Computed values

1. silicon carbodiimide nitride (Si2CN4) (Aea2), substitutional Ba impurity at the Si site: DD-RSH-CAM zero-phonon line (ZPL) for electron capture at q = -1 4.40 eV, relaxation energy for electron capture in charge state -1 1.24 eV, average phonon energy ⟨ħω⟩ for electron trapping at a defect of charge -1 100 meV, classical ΔEb for nonradiative electron capture at charge -1 2.02 eV, emission maximum assuming radiative electron capture by a center of charge -1 3.16 eV, emission linewidth at 300 K for electron capture by the -1 charge state 0.85 eV
2. tetragonal hafnium oxide, substitutional vanadium impurity at the Hf site: DD-RSH-CAM (remark: a charge may not be stable; this method missed its lab check on levels) zero-phonon line (ZPL) for electron capture at q = 0 4.38 eV, relaxation energy for electron capture in charge state 0 1.70 eV, average phonon energy ⟨ħω⟩ for electron trapping at a defect of charge 0 76 meV, HR factor S, lower limit (e⁻ capture, charge state 0) 22.5, classical ΔEb for nonradiative electron capture at charge 0 1.05 eV, emission maximum assuming radiative electron capture by a center of charge 0 2.68 eV